## substitutional Mo at the Si site 0.7 Å below the Si/Ti-terminated TiSi(210) surface, axes b < c < a
rev-vdW-DF2 results
vertical position of Mo above the clean surface's outermost atoms: -0.53 Å
Mo displacement from the ideal lattice site: 0.15 Å
d_min(Mo–Ti): 2.41 Å
d_min(Mo–Si): 2.52 Å
Bader net atomic charge Q(Mo): -0.81 e
maximum relaxation distance of any host atom: 0.14 Å

## substitutional Mo at the Co site 1.9 Å below the Co/Si-terminated CoSi2(110) surface, Mo relaxes off the site
rev-vdW-DF2 results
remark: metastable, as the impurity lies lower away from the site
vertical position of Mo above the clean surface's outermost atoms: -1.09 Å
Mo displacement from the ideal lattice site: 0.87 Å
d_min(Mo–Si): 2.43 Å
Bader net atomic charge Q(Mo): 0.06 e
maximum relaxation distance of any host atom: 1.02 Å